{"compound": "BaSr2Au3In9 intermetallic", "space_group": "Fmm2, #42", "method": "PET-OMAD-S (machine-learned potential)", "volume [Å³/atom]": 26.2}
{"compound": "hilgardite-1A (Ca2H2B5O10Cl)", "space_group": "P1", "system": "neutral O vacancy (site 2 of 10), 40-atom cell, from the pure elements", "method": "PBEsol+D3(BJ)", "remark": "doubtful: it includes the strain energy of another functional's geometry", "defect formation energy [eV]": 6.45}
{"compound": "CaNi3CuAg intermetallic", "space_group": "Amm2, #38", "method": "BEEF-vdW", "remark": "doubtful: it includes the strain energy of another functional's geometry", "energy of mixing from CaNi3Cu2 and CaNi3Ag2 in the P6/mmm structure [meV/atom]": 16.32}
{"compound": "aluminum selenide Al2Se5", "space_group": "C2/m, #12", "system": "sheet, 1 layer", "method": "rVV10", "cleavage energy [J/m2]": 0.33}
{"compound": "In2Te3 (indium(III) telluride)", "system": "Al replacing In (site 1 of 2) in a sheet, 1 in 14", "method": "PET-MAD-S 1.6 (machine-learned potential)", "remark": "doubtful: the result may have an error that comes from the set-up or the analysis", "substitution energy [eV]": -0.06}
{"compound": "IrRhZnSn intermetallic", "system": "(110) film, about 9 Å thick, with Co for the outermost Ir", "method": "r²SCAN", "remark": "doubtful", "work function [eV]": 4.71}
{"compound": "titanium vanadium sulfide TiVS3", "space_group": "P21/m, #11", "system": "(100) slab, 11.4 Å film", "method": "PBEsol", "net moment [μB/atom]": 0.09}
{"compound": "TiMo3S4Se4", "space_group": "P3m1", "system": "neutral Se vacancy (site 1 of 4), 36-atom cell, from the pure elements", "method": "LDA", "remark": "doubtful: it includes the strain energy of another functional's geometry", "defect formation energy [eV]": 3.14}